According to HISS, the (110) face of cubic SrLaCoH6 (space group F-43m) (10.3 Å film) has a total magnetic moment per atom of 0.22 Bohr magnetons per atom.